DFT results

Formula & Functional & ΔE vs. initial structure [eV] \\
\hline
Si: silicon with 2 B added and 3 Si removed, in charge state −1, structure f1046e & PBEsol & -0.17 \\